Computed values

HSEsol run on phenacite-type trigermanium tetranitride finished: a = 7.989 Å, unit cell dimension c = 3.060 Å; vs measured: a = 8.032, c = 3.078 Å (β)
PET-MAD, harmonic, on a structure that the potential relaxed and DFT didn't run on diamond cubic elemental tin finished: zone-center TO phonon frequency = 180 cm-1, zone-centre longitudinal optic mode frequency = 180 cm-1; vs measured: zone-centre TO phonon 6 THz (α (diamond)), zone-centre LO phonon 6 THz, or 200 cm⁻¹ (α, 90 K, inelastic neutron scattering)